Ti4MoS5Se5 [P3m1] was studied in r2SCAN+rVV10, where its density of states within about 0.4 eV of the Fermi level equals 0.343 states/eV per atom.

Within GGA-PBEsol, Hf4GaSi [I422] is found to have a density of states within about 0.4 eV of the Fermi level of 0.805 states/eV per atom.

W3NbMo2Ru3Ni3 [P-1] was studied in r2SCAN+rVV10 (remark: doubtful: the average over energy may be far from the value at the Fermi level itself, and can even change the other way), where its density of states within about 0.4 eV of the Fermi level equals 0.604 states/eV per atom.

Cs4CdHgBr2 [Amm2] was studied in r²SCAN, where its density of states within about 0.4 eV of the Fermi level equals 0.409 states/eV per atom, its highest zone-centre vibration of the computed cell equals 101.2 cm⁻¹ and its energy of mixing from Cs2HgBr and Cs2CdBr in the Cmcm structure equals -1.044 meV/atom.

Within GGA-PBEsol, Ag3SbO4 [P-43n] (+2% uniaxial strain along [110]) is found to have a density of states within about 0.4 eV of the Fermi level of 0.364 states/eV per atom, an energy relative to the unstrained cell of -0.022 meV/atom and a uniaxial stress, positive in tension of 0.326 GPa.

Y2ZrScP2 [Immm] was studied in LDA, where its density of states within about 0.4 eV of the Fermi level equals 0.949 states/eV per atom.

Within GGA-PBEsol, MnRu [P4/mmm] is found to have a density of states within about 0.4 eV of the Fermi level of 1.144 states/eV per atom, a highest zone-centre vibration of the computed cell of 255.6 cm⁻¹ and a largest spin moment on one atom of 1.634 μB.

YAl2 [P63/mmc] was studied in revTPSS (remark: doubtful: the average over energy may be far from the value at the Fermi level itself, and can even change the other way), where its density of states within about 0.4 eV of the Fermi level equals 0.568 states/eV per atom.

HfZr2Ti3Al6 [C2/m] was studied in rMS-RPBEl, where its density of states within about 0.4 eV of the Fermi level equals 0.780 states/eV per atom and its energy of mixing from HfTiAl2 and ZrTiAl2 in the P4/mmm structure equals 0.202 meV/atom.

Hf2Se2TeS [Pm] was studied in rVV10, where its density of states within about 0.4 eV of the Fermi level equals 0.135 states/eV per atom, its highest zone-centre vibration of the computed cell equals 274.8 cm⁻¹ and its energy of mixing from HfSeTe and HfSeS in the P3m1 structure equals 9.460 meV/atom.

CoCu7 [Fmmm] was studied in BEEF-vdW, where its density of states within about 0.4 eV of the Fermi level equals 0.572 states/eV per atom and its largest spin moment on one atom equals 1.557 μB.

Within r²SCAN, NiCu2Ag2 [Cm] is found to have a density of states within about 0.4 eV of the Fermi level of 0.506 states/eV per atom, a highest zone-centre vibration of the computed cell of 212.4 cm⁻¹ and an energy of mixing from NiCu4 and NiAg4 in the I4/m structure of 88.55 meV/atom.